Calculated properties

We ran RPBE//r2SCAN+rVV10 on the reaction La* + 3 F* + 3 Hdmae(g) → La vacancy + La(dmae)3(g) + 3 HF(g) (dmae = 2-dimethylaminoethoxide) at a top La atom (originally bonded to 9 F) on (0001) surface of LaF₃ (1.33 nm² supercell) (remark: r2SCAN+rVV10 missed its lab check on which materials etch) and found that its ΔE_rxn per atom removed (overall reaction) is 4.68 eV.
When the reaction Zr* + 4 F* + 2 THF(g) → Zr vacancy + ZrF4(THF)2(g) at a top Zr atom (originally bonded to 6 F; already out on the surface, 6.4 Å from its lattice site) on fluorine-terminated m-ZrO₂(1̄11) with a F surface density of 18.0 nm⁻² (on a reconstructed surface, cell area 1.33 nm²) is calculated with HSE06-D3(BJ)//r2SCAN+rVV10 (remark: not checked against measurements; the last uptake includes an O atom's return to its site; the surface has many rebuilt forms, and lower ones may exist; the surface is metastable, as it has a lower form), the ΔE_rxn per atom removed (overall reaction) is 0.75 eV.
When the reaction Zr* + 4 F* + 2 HBr(g) → ZrF2Br2(g) + 2 HF(g) at the added Zr atom (originally bonded to 6 F) on β-ZrF₄(100) + 1 ZrF₄ unit (1.54 nm² supercell) is calculated with ωB97M-V//r2SCAN+rVV10 (remark: r2SCAN+rVV10 missed its lab check on which materials etch), the ΔE_rxn per atom removed (overall reaction) is 2.47 eV.
When the reaction Hf* + 4 F* + 3 HI(g) → Hf vacancy + HfFI3(g) + 3 HF(g) at a top Hf atom (originally bonded to 6 F) on amorphous HfOF₂ (1.39 nm² supercell) is calculated with HSE06-D3(BJ)//r2SCAN+rVV10 (remark: r2SCAN+rVV10 missed its lab check on which materials etch; one site of one small amorphous model), the ΔE_rxn per atom removed (overall reaction) is 3.19 eV.
When the reaction Sc* + 3 F* + Hdmae(g) → Sc vacancy + ScF2(dmae)(g) + HF(g) (dmae = 2-dimethylaminoethoxide) at a top Sc atom (originally bonded to 5 F) on ScF3(100) at its fivefold site (1.62 nm² cell) is calculated with RPBE//r2SCAN+rVV10 (remark: r2SCAN+rVV10 missed its lab check on which materials etch; includes a rearrangement of the surface; the vacancy's form may be peculiar to r2SCAN+rVV10), the ΔE_rxn per atom removed (overall reaction) is 4.50 eV.
When the reaction Hf* + 4 F* + en(g) → Hf vacancy + HfF4(en)(g) (en = ethylenediamine) at a top Hf atom (originally bonded to 6 F) on HfF4(100) (1.52 nm² cell) is calculated with r2SCAN+rVV10 (remark: not checked against measurements), the ΔE_rxn per atom removed (overall reaction) is 1.62 eV.
When the etch reaction Ni(s) + Htfac(g) → Ni(tfac)(g) + 0.5 H2(g) (tfac = trifluoroacetylacetonate) of bulk Ni in Fm-3m is calculated with RPBE//r2SCAN+rVV10 (remark: only r2SCAN+rVV10 has a lab check's verdict), the ΔE_rxn per atom removed (overall reaction) is 2.09 eV.
When the reaction Co* + 2 HCl(g) + PMe3(g) → Co vacancy holding 2 H + CoCl2(PMe3)(g) at a top Co atom (originally bonded to 5 O) on bare CoO(100) (1.42 nm² cell) is calculated with r2SCAN+rVV10 (remark: not checked against measurements; a structure isn't fully relaxed; another spin state is close in energy), the ΔE_rxn per atom removed (overall reaction) is -1.46 eV.
We ran r2SCAN+rVV10 on the etch reaction MnCl2(s) + 2 CF3COOH(g) → Mn(CF3COO)2(g) + 2 HCl(g) of bulk solid MnCl₂ in R-3m and found that its ΔE_rxn per atom removed (overall reaction) is 2.61 eV.
When the reaction Co* + 2 Cl* + 2 Hdmae(g) → Co vacancy + Co(dmae)2(g) + 2 HCl(g) (dmae = 2-dimethylaminoethoxide) at a top Co atom (originally bonded to 5 Cl) on (101̄4) surface of CoCl₂ (1.49 nm² supercell) is calculated with rev-vdW-DF2//r2SCAN+rVV10 (remark: r2SCAN+rVV10 missed its lab check on which materials etch), the ΔE_rxn per atom removed (overall reaction) is 1.47 eV.
When the reaction Zr* + 4 F* + DME(g) → ZrF4(DME)(g) (DME = 1,2-dimethoxyethane) at the added Zr atom (originally bonded to 6 F) on β-ZrF4(100) with one added ZrF4 unit (1.54 nm² cell) is calculated with rev-vdW-DF2//r2SCAN+rVV10 (remark: not checked against measurements), the ΔE_rxn per atom removed (overall reaction) is 0.15 eV.
We ran RPBE//r2SCAN+rVV10 on the reaction Pb* + 2 F* + SiH4(g) → Pb vacancy + PbHF(g) + SiH3F(g) at a top Pb atom (originally bonded to 7 F) on β-phase PbF₂(111) (1.35 nm² supercell) (remark: r2SCAN+rVV10 missed its lab check on which materials etch; may include a rearrangement of the surface; the vacancy's form may be peculiar to r2SCAN+rVV10) and found that its ΔE_rxn per atom removed (overall reaction) is 3.15 eV.
We ran RPBE//r2SCAN+rVV10 on the etch reaction GeO2(s) + 4 HCOOH(g) → Ge(HCOO)4(g) + 2 H2O(g) of bulk GeO2 in P42/mnm (remark: only r2SCAN+rVV10 has a lab check's verdict) and found that its ΔE_rxn per atom removed (overall reaction) is 0.47 eV.
When the reaction Sn* + 4 F* + 4 CH3OH(g) → Sn vacancy + Sn(OCH3)4(g) + 4 HF(g) at a top Sn atom (originally bonded to 5 O and 1 F) on fluorinated rutile SnO2(110), with 9.3 F per nm² (1.29 nm² cell) is calculated with RPBE//r2SCAN+rVV10 (remark: r2SCAN+rVV10 missed its lab check on which materials etch; sensitive to the slab's thickness), the ΔE_rxn per atom removed (overall reaction) is 4.14 eV.
We ran RPBE//r2SCAN+rVV10 on the reaction Mg* + 2 iPrOH(g) → Mg vacancy holding 2 H + Mg(OiPr)2(g) at a top Mg atom (originally bonded to 5 O) on pristine MgO(100) surface (1.41 nm² supercell) (remark: r2SCAN+rVV10 missed its lab check on which materials etch) and found that its ΔE_rxn per atom removed (overall reaction) is 2.59 eV.
We ran rev-vdW-DF2//r2SCAN+rVV10 on the reaction Al* + 3 F* + 2 H(Me2amd)(g) → Al vacancy + AlF(Me2amd)2(g) + 2 HF(g) (Me2amd = N,N'-dimethylacetamidinate) at a top Al atom (originally bonded to 6 F) on (011̄2) surface of α-AlF₃ at its hexacoordinate site (1.92 nm² supercell) (remark: r2SCAN+rVV10 missed its lab check on which materials etch) and found that its ΔE_rxn per atom removed (overall reaction) is 5.06 eV.
We ran rev-vdW-DF2//r2SCAN+rVV10 on the reaction Y* + 3 CH3SH(g) → Y vacancy holding 3 H + Y(SCH3)3(g) at a top Y atom (originally bonded to 5 O) on bare bixbyite Y2O3(111) (1.94 nm² cell) (remark: r2SCAN+rVV10 missed its lab check on which materials etch) and found that its ΔE_rxn per atom removed (overall reaction) is 2.44 eV.
We ran HSE06-D3(BJ)//r2SCAN+rVV10 on the reaction Ba* + 2 F* + 2 HCOOH(g) → Ba vacancy + Ba(HCOO)2(g) + 2 HF(g) at a top Ba atom (originally bonded to 7 F) on (111) surface of BaF₂ (1.48 nm² supercell) (remark: r2SCAN+rVV10 missed its lab check on which materials etch) and found that its ΔE_rxn per atom removed (overall reaction) is 5.43 eV.
When the etch reaction SnF4(s) + 4 CH3COOH(g) → Sn(CH3COO)4(g) + 4 HF(g) of bulk solid SnF₄ in I4/mmm is calculated with HSE06-D3(BJ)//r2SCAN+rVV10 (remark: only r2SCAN+rVV10 has a lab check's verdict), the ΔE_rxn per atom removed (overall reaction) is 1.26 eV.
We ran RPBE//r2SCAN+rVV10 on the reaction In* + 3 F* + CH3CN(g) → In vacancy + InF3(CH3CN)(g) at a top In atom (originally bonded to 6 F) on (011̄2) surface of InF₃ (1.17 nm² supercell) (remark: not checked against measurements) and found that its ΔE_rxn per atom removed (overall reaction) is 2.50 eV.
We ran r2SCAN+rVV10 on the etch reaction 1/2 La2O3(s) + 3 CH3COOH(g) → La(CH3COO)3(g) + 1.5 H2O(g) of bulk La2O3 in P-3m1 and found that its ΔE_rxn per atom removed (overall reaction) is 0.09 eV.
We ran HSE06-D3(BJ)//r2SCAN+rVV10 on the etch reaction LaCl3(s) + H2(g) → LaHCl2(g) + HCl(g) of bulk solid LaCl₃ in P63/m (remark: only r2SCAN+rVV10 has a lab check's verdict) and found that its ΔE_rxn per atom removed (overall reaction) is 6.03 eV.
We ran rev-vdW-DF2//r2SCAN+rVV10 on the reaction Ga* + 3 F* + 3 Si(CH3)3(OCH3)(g) → Ga(OCH3)3(g) + 3 SiF(CH3)3(g) at the added Ga atom (originally bonded to 6 F) on GaF3(01-12) with one added GaF3 unit (2.01 nm² cell) (remark: r2SCAN+rVV10 missed its lab check on which materials etch) and found that its ΔE_rxn per atom removed (overall reaction) is 1.38 eV.
When the reaction Zn* + 2 Cl* + HI(g) → Zn vacancy + ZnClI(g) + HCl(g) at a top Zn atom (originally bonded to 4 Cl) on δ-ZnCl2(100) (1.82 nm² cell) is calculated with rev-vdW-DF2//r2SCAN+rVV10 (remark: r2SCAN+rVV10 missed its lab check on which materials etch), the ΔE_rxn per atom removed (overall reaction) is 1.97 eV.
We ran HSE06-D3(BJ)//r2SCAN+rVV10 on the reaction Ca* + 2 F* + 2 SiI4(g) → Ca vacancy + CaI2(g) + 2 SiFI3(g) at a top Ca atom (originally bonded to 7 F) on (111) surface of CaF₂ (1.52 nm² supercell) (remark: r2SCAN+rVV10 missed its lab check on which materials etch) and found that its ΔE_rxn per atom removed (overall reaction) is 4.89 eV.
When the etch reaction FeF3(s) + 3 CH4(g) → Fe(CH3)3(g) + 3 HF(g) of bulk solid FeF₃ in R-3c is calculated with HSE06-D3(BJ)//r2SCAN+rVV10 (remark: only r2SCAN+rVV10 has a lab check's verdict), the ΔE_rxn per atom removed (overall reaction) is 7.01 eV.
When the reaction Cd* + 2 F* + 2 SiH4(g) → Cd vacancy + CdH2(g) + 2 SiH3F(g) at a top Cd atom (originally bonded to 7 F) on (111) surface of CdF₂ (1.50 nm² supercell) is calculated with HSE06-D3(BJ)//r2SCAN+rVV10 (remark: r2SCAN+rVV10 missed its lab check on which materials etch), the ΔE_rxn per atom removed (overall reaction) is 2.36 eV.
We ran ωB97M-V//r2SCAN+rVV10 on the etch reaction CuCl(s) + H2(g) → CuH(g) + HCl(g) of bulk solid CuCl in F-43m (remark: only r2SCAN+rVV10 has a lab check's verdict) and found that its ΔE_rxn per atom removed (overall reaction) is 3.40 eV.
When the etch reaction MgF2(s) + CH3SH(g) → MgF(SCH3)(g) + HF(g) of bulk solid MgF₂ in P42/mnm is calculated with RPBE//r2SCAN+rVV10 (remark: only r2SCAN+rVV10 has a lab check's verdict), the ΔE_rxn per atom removed (overall reaction) is 3.70 eV.
We ran rev-vdW-DF2//r2SCAN+rVV10 on the reaction Mg* + 2 Cl* + 2 CNCH3(g) → Mg vacancy + MgCl2(CNCH3)2(g) at a top Mg atom (originally bonded to 5 Cl) on (101̄4) surface of MgCl₂ (1.56 nm² supercell) (remark: not checked against measurements) and found that its ΔE_rxn per atom removed (overall reaction) is 1.28 eV.
When the reaction Ag* + Cl* + C2H6(g) → Ag vacancy + Ag(C2H5)(g) + HCl(g) at a top Ag atom (originally bonded to 4 Cl) on (100) surface of AgCl (1.81 nm² supercell) is calculated with r2SCAN+rVV10 (remark: this method missed its lab check on which materials etch; the whole slab distorted, so it may not be the real surface), the ΔE_rxn per atom removed (overall reaction) is 4.57 eV.
When the reaction Hf* + 4 Cl* + 3 H2O(g) → Hf vacancy + HfCl(OH)3(g) + 3 HCl(g) at a top Hf atom (originally bonded to 4 O and 3 Cl) on Cl-covered monoclinic HfO₂(1̄11), 9.2 Cl atoms/nm² (1.31 nm² supercell) is calculated with ωB97M-V//r2SCAN+rVV10 (remark: r2SCAN+rVV10 missed its lab check on which materials etch; includes the strain of a crowded layer; may include a rearrangement of the surface), the ΔE_rxn per atom removed (overall reaction) is 2.63 eV.